{"compound": "Y5Re2O12", "space_group": "C2/m", "method": "DFT-r2SCAN", "elongation of the Wulff polyhedron": 1.17, "Wulff shape flatness": 1.2, "Wulff area fraction of the main facet family [%]": 55, "Wulff-shape surface energy Σγ_hkl A_hkl/ΣA_hkl [J m-2]": 1.209, "formation energy at a particle size of 5 nm [eV per atom]": -3.049, "sphericity of the equilibrium crystal shape": 0.88}
{"compound": "Ba2Se2SiTe2", "space_group": "P21/m", "method": "r2SCAN+rVV10", "elongation of the Wulff polyhedron": 1.02, "Wulff shape flatness": 1.196, "Wulff area fraction of the main facet family [%]": 37, "Wulff-shape surface energy Σγ_hkl A_hkl/ΣA_hkl [J m-2]": 0.38, "formation energy at a particle size of 5 nm [eV per atom]": -1.421, "sphericity of the equilibrium crystal shape": 0.87}
{"compound": "AlCoNi6", "space_group": "P4/mmm", "method": "DFT-r2SCAN", "elongation of the Wulff polyhedron": 1, "Wulff shape flatness": 1.01, "Wulff-shape surface energy Σγ_hkl A_hkl/ΣA_hkl [J m-2]": 2.25, "formation energy at a particle size of 5 nm [eV per atom]": -0.008, "sphericity of the equilibrium crystal shape": 0.93}
{"compound": "HfSe4Ta", "space_group": "C2/m", "method": "rev-vdW-DF2", "elongation of the Wulff polyhedron": 1.17, "Wulff shape flatness": 2.69, "Wulff area fraction of the main facet family [%]": 54, "Wulff-shape surface energy Σγ_hkl A_hkl/ΣA_hkl [J m-2]": 0.36, "formation energy at a particle size of 5 nm [eV per atom]": -0.961, "sphericity of the equilibrium crystal shape": 0.76}
{"compound": "In3Ni2Sr3", "space_group": "C2/m", "method": "DFT-r2SCAN", "elongation of the Wulff polyhedron": 1.17, "Wulff shape flatness": 1.22, "Wulff area fraction of the main facet family [%]": 28, "Wulff-shape surface energy Σγ_hkl A_hkl/ΣA_hkl [J m-2]": 0.71, "formation energy at a particle size of 5 nm [eV per atom]": -0.224, "sphericity of the equilibrium crystal shape": 0.91}
{"compound": "O5SiV2", "space_group": "I41/amd", "method": "DFT-r2SCAN", "elongation of the Wulff polyhedron": 1, "Wulff shape flatness": 1.15, "Wulff-shape surface energy Σγ_hkl A_hkl/ΣA_hkl [J m-2]": 1.54, "formation energy at a particle size of 5 nm [eV per atom]": -2.644}
{"compound": "Zr2Sn", "space_group": "I4/mmm", "method": "DFT-r2SCAN", "elongation of the Wulff polyhedron": 1, "Wulff shape flatness": 1.06, "Wulff-shape surface energy Σγ_hkl A_hkl/ΣA_hkl [J m-2]": 1.41, "formation energy at a particle size of 5 nm [eV per atom]": -0.264, "sphericity of the equilibrium crystal shape": 0.91}
{"compound": "CuPSe", "space_group": "Pnma", "method": "r2SCAN+rVV10", "elongation of the Wulff polyhedron": 1.02, "Wulff shape flatness": 1.142, "Wulff area fraction of the main facet family [%]": 35, "Wulff-shape surface energy Σγ_hkl A_hkl/ΣA_hkl [J m-2]": 0.57, "formation energy at a particle size of 5 nm [eV per atom]": -0.089, "sphericity of the equilibrium crystal shape": 0.92}